Computed values

CrN (P-6m2), spin-paired calculation; r2SCAN; formation energy -0.49 eV per atom [measured: CrN (Fm-3m): formation enthalpy -121 kJ/mol, or -0.627 eV/atom (298 K)]
ScMo3O6 (Ia-3); r²SCAN+U; formation energy -2.33 eV per atom
GeW2O6 (P21/c); r2SCAN; volume per atom 10.5 A^3/atom
(331)-oriented L21 Mn2TiSi surface; r2SCAN; surface energy per unit area 2.10 J m-2
Mn3SiSe5 (P21/c); r²SCAN+rVV10; net spin moment 0.00 μB per atom
LiMnAl2 (Fm-3m), (210) surface; r2SCAN; surface energy per unit area 1.35 J m-2
NbPt3Si (P4/nmm), compare: mixture; PBEsol; volume calculated with the PBEsol functional 15.48 A^3/atom; PBEsol formation energy -0.742 eV per atom
(2-1-12)-oriented KLaAg6Sc3SbO12 surface (P312); r2SCAN; surface energy per unit area 0.84 J m-2
CaPtTe (F-43m); r²SCAN+rVV10; formation energy -1.07 eV per atom
La3Nb2Ge2 (P4/nmm); r2SCAN (remark: the magnetic order is undecided); net spin moment 0.18 μB per atom
(310)-oriented ordered Mg0.25Zn0.75O surface (Pm-3m); r2SCAN; surface energy per unit area 1.24 J m-2
Y3Rh2Ge (Cmcm); r2SCAN; decomposition energy ΔEd (compound minus competing phases) 56 meV atom⁻¹; density of states at the Fermi energy 0.61 per eV per atom
(10-10)-oriented wurtzite BP surface; r2SCAN; VBM depth below vacuum 5.05 eV
Co2NiGe (F-43m); r2SCAN (remark: the magnetic order is undecided); largest atom-resolved magnetic moment 2.00 μ_B; μ0M 0.00 T; absolute value of the spin polarization at EF 0.00 %
Ba3Ni2O5 (P4/nmm); r²SCAN+U; largest atom-resolved magnetic moment 1.62 μ_B; μ0M 0.00 T; energy of the lowest non-ferromagnetic order relative to the ferromagnetic state -16 meV per magnetic atom
Ag5AlS4 (Pc); r²SCAN+rVV10; net spin moment 0.00 μB per atom